Within DFT-r2SCAN, rhombohedral CrSi2P4 (R3m, #160) is found to have a max. atomic moment of 1.83 Bohr magnetons, a magnetic polarization J of 0.00 T and an energy of the lowest non-ferromagnetic order relative to the ferromagnetic state of -106.8 meV per magnetic atom.
KLa2ThSb2Te2 (R-3m) was studied in r2SCAN+rVV10, where its density equals 6.11 g/cm³, its energy relative to the most stable decomposition products equals 13 meV atom⁻¹, its cohesive energy per atom equals 4.81 eV per atom and its DOS(EF) equals 0.25 per eV per atom.
Within DFT-r2SCAN, a He interstitial in rhombohedral NaTa7Sn2C6 (R3m, #160) is found to have a binding energy of a single interstitial He atom of -0.91 eV, a ΔV on adding one He atom of 3.0 Å^3 and a Δμ_tot of the cell upon incorporation of a single He atom of 0.00 Bohr magnetons.
Within DFT-r2SCAN, the (100) surface of Mg3Zn7F20 (P2/m) is found to have a specific surface energy of 0.71 J m⁻².
rhombohedral Zr12PtC8Bi8 (R-3m, #166) was studied in DFT-r2SCAN, where its shear modulus of elasticity equals 42 GPa and its Young's modulus equals 110 GPa.
tetragonal AgOs2S2Cl (I4/mmm, #139) was studied in DFT-r2SCAN, where its density equals 8.15 g/cm³, its energy relative to the most stable decomposition products equals 291 meV atom⁻¹, its cohesive energy per atom equals 4.56 eV per atom and its DOS(EF) equals 0.21 per eV per atom.
Within DFT-r2SCAN, hexagonal KPd2 (P6_3/mmc, #194) is found to have a volume of 20.2 Å³/atom.
rhombohedral RbInO2 (R-3m, #166) was studied in DFT-HSE06, where its volume equals 15.5 Å³/atom.
The (2 1 0) face of orthorhombic TaRuSi (Pnma, #62) was studied in DFT-r2SCAN, where its vacuum work function equals 4.65 eV.
triclinic Ag24TcSb7O31F (P1, #1) was studied in DFT-HSE06, where its calculated VBM–CBM gap equals 0.70 eV.
Within DFT-r2SCAN, the (1 0 1) face of orthorhombic lithium metatantalate (Pnma, #62) is found to have a specific surface energy of 0.87 J m⁻².
tetragonal Ba2CaO2I2 (I4/mmm, #139) was studied in a fit to the RPA's screening (on r2SCAN's bands), where its inverse screening length equals 1.25 Å⁻¹.
triclinic Au6In5GeSe12 (P1, #1) was studied in DFT-r2SCAN, where its volume equals 28.5 Å³/atom.
Co2ZrIn (Fm-3m) was studied in DFT-r2SCAN, where its shear modulus of elasticity equals 87 GPa and its Young's modulus equals 215 GPa.
Fe5Rh2Pd3 (C2/m) was studied in DFT-r2SCAN, where its incompressibility equals 189 GPa.
Zn5InTe6 (P3m1) was studied in DFT-r2SCAN, where its net magnetization equals 0.00 μB/atom.
Within DFT-r2SCAN, CaNiAs2 (Cmcm) is found to have an enthalpy of formation of -0.76 eV per atom.
The (10-10) face of hexagonal Pd3Pt3Pb2Si (P-62m, #189) (slab: large) was studied in BEEF-vdW, on RPBE's structures, where its O adsorption energy (BEEF-vdW) equals 1.47 eV, its ΔE_OH* (BEEF-vdW) equals 0.41 eV and its ΔΔE_ads(O − OH) from DFT with BEEF-vdW equals 1.06 eV.
tetragonal LiTiO2 (I4_1/amd, #141) was studied in DFT-r2SCAN, where its shear modulus of elasticity equals 126 GPa and its Young's modulus equals 304 GPa.
monoclinic NiV4S8 (C2/m, #12) was studied in DFT-HSE06, where its calculated VBM–CBM gap equals 1.21 eV.
rhombohedral CaCu4S3 (R-3m, #166) was studied in DFT-r2SCAN, where its enthalpy of formation equals -0.74 eV per atom.
Within DFT-r2SCAN, orthorhombic PbSi2O5 (Pnma, #62) is found to have a volume of 14.6 Å³/atom.
zinc-blende CoO (F-43m) was studied in r2SCAN+U, where its incompressibility equals 144 GPa. As measured, CoO (Fm-3m) has a bulk modulus of 183.3 GPa (298 K, adiabatic).
Within r2SCAN+rVV10, tetragonal ordered Mg0.8Zn0.2Se (I-4, #82) is found to have an enthalpy of formation of -1.32 eV per atom.
Within r2SCAN+rVV10, the (0 0 1) face of tetragonal Na5Ir8B8 (I4/mmm, #139) is found to have a specific surface energy of 0.23 J m⁻².
Within r2SCAN+rVV10, Ag2MnSiSe4 (Pmn21) is found to have a net magnetization of 0.00 μB/atom.
The (10-13) face of hexagonal AlNbN2 (P6_3/mmc, #194) was studied in DFT-r2SCAN, where its specific surface energy equals 2.82 J m⁻².
Within DFT-r2SCAN, the (10-11) surface of TlBa2NbO6 (R-3) (remark: may be polar) is found to have a specific surface energy of 1.18 J m⁻².
hexagonal LiPt4 (P6_3/mmc, #194) was studied in DFT-r2SCAN, where its calculated VBM–CBM gap equals 0.00 eV.
orthorhombic AlTa4Te4 (Pbam, #55) was studied in r2SCAN+rVV10, where its incompressibility equals 31 GPa.
triclinic S4O11 (P1, #1) was studied in DFT-r2SCAN, where its shear modulus of elasticity equals 5 GPa and its Young's modulus equals 13 GPa.
Within DFT-r2SCAN, the (0001) face of trigonal Fe8Ga (P-3m1, #164) is found to have a specific surface energy of 2.23 J m⁻².